Formula	Space group	Case	Functional	Remark	Result
amorphous In-Ga-Zn oxide (In:Ga:Zn = 1:2:1)	-	O atom (bonded to 2 In and 1 Ga; 2.40 Å from the defect) at an O vacancy (charge 0; the missing O was bonded to 3 Ga; nearest metals Ga at 1.6 Å, Ga at 1.8 Å, Ga at 2.4 Å, Zn at 2.7 Å and Ga at 3.5 Å)	r2SCAN meta-GGA	not checked against measurements; a learned potential made the glass; with the core hole its sign may differ	initial-state O 1s binding energy relative to the average for oxygen in the defect-free film -0.02 eV; initial-state oxygen 1s core-electron binding energy minus that of the same atom without the defect 0.24 eV
hydroxylated bixbyite-phase In₂O₃(111) with 3.4 × 10¹⁴ bridging OH per cm²	-	band of the rock of CH3 bonded to Si (mixed with the antisymmetric Si-C stretch of CH3 bonded to Si; the 2nd highest in wavenumber of 3 such; 2 modes per cell) at the reacting site after the step O-H* + SiMe3(NMe2) → O-SiMe3* + HNMe2, 1.8 nm² surface cell	rev-vdW-DF2	such values missed their lab check in r2SCAN+rVV10; the product may have lower forms	harmonic vibrational frequency (intensity-weighted average) 732 cm^-1
bare Ag(111)	-	ordered monolayer of the thiol C8H18S (R-SH → RS* + ½ H2, R = octyl)	optB88-vdW on rev-vdW-DF2 geometries	this kind of calculation missed its lab check; without the metal adatoms that real thiolates bind	molecular areal density of lowest energy per molecule (candidates 3.97, 4.63 and 5.56) 4.63 molecules/nm²
a shorted capacitor of tetragonal (P4mm) BaTiO3 (001) between SrO-ended SrRuO3(001) electrodes	-	17 cation planes thick, ending in TiO2, cubic perovskite SrRuO3 strained to fit the film, abrupt single-domain model, with Zr in place of all the outermost cations at its top interface, polarized away from the top interface, at the interface that the polarization points toward	r2SCAN+rVV10	not checked against measurements	distance between the film's outermost cation plane and the first electrode plane 1.88 Å; Δz_buckling (first electrode layer) 0.10 Å; Bader charge per unit area of the electrode half nearer the interface 0.80 e/nm²; average Bader charge of the film's outermost O atoms -1.31 e; largest outward offset of the film's O from its terminal cation layer -0.07 Å
clean Mo(110) single-crystal surface	-	ordered monolayer of the amine C8H19N (R-NH2 → RNH2*, R = octyl), surface density 3.58 molecules per nm², 1 in each cell	r2SCAN+rVV10 on rev-vdW-DF2 geometries	this kind of calculation missed its lab check; such changes were mostly too negative	Φ_coated − Φ_uncoated -2.36 eV
diamond cubic Si	Fd-3m	vacancy of Si, charge -1, spin 1/2, about C2v symmetry, nucleus: Si with 4 Si at 2.36 to 2.37 Å, 6.12 Å from the atom with the most spin, mean of 2 alike	DD-PBE0 on HSE06 geometries	not the lowest state that a search found; the ground state is unsure; the isotropic part lacks core polarization	isotropic ²⁹Si hyperfine parameter A_iso -9.60 MHz; axial spin-dipolar term b of the ²⁹Si A-tensor (A∥ = a_iso + 2b) -1.79 MHz
WSi₂	I4/mmm, tetragonal	random substitution of silicon by germanium, 9% of Si sites, equivalent to 5.8 per 100 total lattice sites	r2SCAN on PBEsol geometries	-	DOS at E_F 0.083 states/(eV atom)
pair of neutral C and S atoms in vacuum	-	lowest state found, V(r)/(Z_1Z_2e²/4πε_0r)	scalar-relativistic r2SCAN	not checked against measurements	screening function at r = 0.35 Å 0.178; screening function at r = 0.4 Å 0.144; screening function at r = 0.45 Å 0.118; screening function at r = 0.5 Å 0.0985; screening function at r = 0.6 Å 0.0712; screening function at r = 0.7 Å 0.0534
the aqueous oxidation of the In-As bond of In(OH)2(H2O)-AsH2 (a cluster model of InAs) by H2O2	-	3 further explicit waters, etchant at 1 mol/L, multistep oxidation	ωB97M-V/SMD//B3LYP-D4	this method missed its lab check; includes the metal's uptake of water; the metal may hold too few waters	reactant-complex free energy at 25 °C, referenced to the free reactants -8.7 kJ/mol; Gibbs energy of the first intermediate relative to the separated reactants (with the bond whole and no new group other than water on the metal after the oxidant has split, 25 °C) -243.7 kJ/mol; Gibbs free energy of TS2 (2 H transfers) relative to the separated reactants at 25 °C -237.7 kJ/mol; Gibbs energy of the second intermediate relative to the separated reactants (with the bond whole and no new group other than water on the metal after the oxidant has split, 25 °C) -264.8 kJ/mol; free energy at 25 °C of the third activated complex (cleavage of the In-As bond) with the separated reactants taken as zero -242.5 kJ/mol; relative Gibbs energy of the post-reaction complex (25 °C, separated reactants as zero) -278.8 kJ/mol
amorphous 3:1:1 indium-gallium-zinc oxide	-	In atom (bonded to 6 O; 3.92 Å from the defect) at an O vacancy holding one H (charge +1; as H on metal; the missing O was bonded to 2 In and 1 Ga; nearest metals Ga at 1.6 Å, In at 2.2 Å, In at 2.6 Å, In at 3.2 Å and In at 3.6 Å)	LAK on r2SCAN geometries	such values missed their lab check, which had only other elements; a learned potential made the glass; the sign means little, as η is near 1	C_Q(¹¹⁵In) -162 MHz
hydroxylated (0001) slab of wurtzite ZnO (bridging OH: 5.6 nm⁻²)	-	O atom (bonded to Mo) of intact adsorbed MoO2Cl2, surface concentration Γ = 0.92 nm⁻²	r2SCAN on r2SCAN+rVV10 geometries	the slab has an unscreened polarization field; partly dissociated, with a bond stretched by over 18%; a bond of the surface opens; less sure, as electrons probably drifted into a level that the hole pulls down	QTAIM charge of O in the presence of the core hole, including the hole's charge -0.49 e; Bader electrons gained by the adsorbate upon core-hole creation (overestimates the charge transfer) 0.38
pair of neutral Se and Cd atoms in vacuum	-	state: lowest found, energy reference: free atoms	scalar-relativistic r2SCAN	not checked against measurements	interatomic potential at 2.2 Å -0.874 eV; interatomic potential at 2.4 Å -1.011 eV